DFT results

At the r²SCAN level, Sn2CdMgCs4 (space group C2/m, No. 12) (C2/m order with 33% unlike pairs) shows an E_rel (reference: C2/m ordering, 100% unlike pairs) of -0.064 meV/atom. According to GGA-PBEsol, Rb4CuAgP2 (space group C2/m) (C2/m order with 33% unlike pairs) has an E_rel (reference: C2/m ordering, 100% unlike pairs) of 1.128 meV/atom. At the HSE level, CuRhF6 (space group C2/m, No. 12) (C2/m order with 33% unlike pairs) (remark: doubtful: it includes the strain energy of another functional's geometry) shows an E_rel (reference: C2/m ordering, 100% unlike pairs) of 65.74 meV/atom. At the DFT-LDA level, In4Cu4Pb3Mg3 (space group Cm, No. 8) (Cm order with 88% unlike pairs) (remark: doubtful: it includes the strain energy of another functional's geometry) shows an E_rel (reference: C2/m ordering, 100% unlike pairs) of 3.458 meV/atom. At the vdW-DF-C09 level, Sn2ZnCdK4 (space group Cm, No. 8) (remark: doubtful: it includes the strain energy of another functional's geometry) shows an E_rel (reference: C2/m ordering, 100% unlike pairs) of 0.643 meV/atom.